{"formula": "Sr₂(SO₄)₂·H₂O", "sg": "P3₁21, #152", "xc": "r2SCAN+rVV10", "formation energy [eV/atom]": -2.2}